Simulation summary

tetragonal LaRu2P2(101) surface (space group I4/mmm), 11.3 Å thick by DFT-PBE (remark: doubtful: it includes the strain energy of another functional's geometry) → E_surf 1.47 J m-2